Ge at the Ir Σ11 (113) symmetric tilt GB with [11̄0] tilt axis (fcc), substitutional at the most compressed Ir site, one solute per 0.86 nm²; DFT (r2SCAN) (remark: this method missed its lab check); segregation energy relative to a substitutional site in bulk Ir (negative = favorable segregation) -0.01 eV